Computed values

We ran PET-MAD-S 1.6 (machine-learned potential) on tetragonal Ga2ZnPd4Sc (I-4m2) and found that its volume per atom is 15.1 Å3/atom. When monoclinic Ni3PdZr2HfSb4 (Pm) (-1.6% biaxial strain in the (001) plane) is calculated with DFT (PBEsol), the volume per atom is 18.5 Å3/atom.